Calculated properties

* rutile TiO2 with 1 Si for Ti in 8 formula units, stress-free, space group C2/m, the ideal rutile cell's axes a ≤ b, single domain at 0 K and fixed strain: r2SCAN+rVV10 with PBEsol's Born charges and ε∞ (remark: this method missed its lab check; undoped rutile TiO2 comes out much too soft) orientationally averaged static dielectric constant 96.2, zero-frequency relative permittivity along a 85.2, static permittivity εb 85.2, static dielectric tensor component εcc 118
* amorphous SiO2 with 4.1 OH per nm², reaction O-H* + Mo(C6H6)2 → O-Mo(C6H6)(C6H6·H)*, 1.45 nm² cell, gas at 10 Pa: transition-state theory on ωB97M-V//r2SCAN+rVV10 (remark: r2SCAN+rVV10 missed its lab check on sticking probabilities; a lower path may exist; a structure isn't fully relaxed; one patch of a glass that a learned potential made; the slab has a lower form) log10 of the forward rate per site in s⁻¹ at 250 °C, ignoring the reverse reaction -0.9